DFT results

rev-vdW-DF2 run on adlayer of MoCp on Mo/N-terminated β-Mo2N(001), 1.08 nm² cell (remark: not checked against measurements) finished: adlayer formation energy per adsorbate at 0.9/nm², with bulk Mo, gaseous CH₄ and gaseous H₂ as reference states = 5.12 eV, adlayer formation energy per adsorbate at 2.8/nm², with bulk Mo, gaseous CH₄ and gaseous H₂ as reference states = 4.76 eV, adlayer formation energy per adsorbate at 3.7/nm², with bulk Mo, gaseous CH₄ and gaseous H₂ as reference states = 4.98 eV, adlayer formation energy per adsorbate at 4.6/nm², with bulk Mo, gaseous CH₄ and gaseous H₂ as reference states = 5.30 eV
r2SCAN on r2SCAN+rVV10 geometries run on non-crystalline SiO₂ carrying 4.1 OH per nm² of surface, C atom (in a molecule with no bond to the surface; bonded to 3 H and C) of intact adsorbed acetic acid, coverage 0.69 per nm² (remark: one small patch, and a learned potential made the glass; the surface is metastable, as it has a lower form) finished: initial-state Bader charge of C (no core hole) = 0.06 e, Bader charge of C with the core hole (hole charge included) = -1.12 e, increase in the adsorbate's Bader electron population with the core hole (an overestimate of the charge transfer) = 0.06
CCSD(T)//ωB97X-D3(BJ) run on SO₂⁺ + Cl + 2e⁻ channel in electron ionization of gaseous SO₂Cl (remark: not checked against measurements) finished: reaction threshold energy from thermochemistry at 0 K = 12.64 eV
HSE06 run on monoclinic ordered Hf₀.₅Zr₀.₅O₂ (Pc), pair made of a fluorine-on-oxygen substitution and an oxygen vacancy defect, polar orthorhombic phase, Hf and Zr in alternate (001) planes, charge 0, spin 1/2, on the O site with 2 Hf and 1 Zr at a mean 2.11 Å and the O site with 2 Hf and 2 Zr at a mean 2.19 Å, about C1 symmetry, nucleus: Zr with 7 O at 2.03 to 2.30 Å, 3.56 Å from the atom with the most spin (remark: hardly checked against measurements for such a metal; much of the isotropic part may be the PAW potential's error; the isotropic part is numerically unsure by about 3 MHz; the orbital term is left out, and may be large; the isotropic part lacks core polarization) finished: isotropic component of the ⁹¹Zr hyperfine tensor = -7.69 MHz
HSE06 run on monoclinic Al₇BN₈ (Cm), sodium-on-boron substitution, an ordered alloy finished: zero-phonon line (ZPL) for electron capture at q = -1 = 3.77 eV, relaxation energy for electron capture in charge state -1 = 0.78 eV, average phonon energy ⟨ħω⟩ for electron trapping at a defect of charge -1 = 82 meV, Huang–Rhys factor (lower bound) for electron capture in the -1 charge state = 9.5, classical barrier height E_b for radiationless electron capture at defect charge -1 = 2.89 eV, peak emission energy E_em for electron capture at charge -1 (if radiative) = 3.00 eV
HSE06 on r2SCAN+rVV10 geometries run on unsupported (010) thin film of polar orthorhombic HfO₂ (space group Pmn21) with a thickness of 6 metal-atom layers, indexed on a 3.4 × 5.1 × 3.8 Å cell, bare (remark: this method missed its lab check; the k-mesh can miss a band edge) finished: depth of the bulk valence band maximum below the average of the two surface vacuum levels = 9.25 eV
r2SCAN run on beta-Ga2O3 (C2/m), Te on O's site, on the O site with 3 Ga neighbours at a mean 1.91 Å, net spin 1 μB at charge +5 and 0 μB at charge +4 (remark: it has rearranged away from the named sites; one charge is never the lowest (negative U); the same atoms are lower as another defect; an unsure charge correction; such values missed their lab check) finished: emission bandwidth at 0 K for electron capture by a center of charge +5 = 0.49 eV
PBEsol run on O interstitial at the (114)[11̄0] symmetric tilt GB in C11b MoSi₂, one solute atom per 0.81 nm² (remark: not checked against measurements; the fracture surfaces are metastable) finished: solute-induced change in the work of separation per solute atom in the Rice-Wang model, lowest-energy site on either fracture surface (negative = embrittling) = -1.68 eV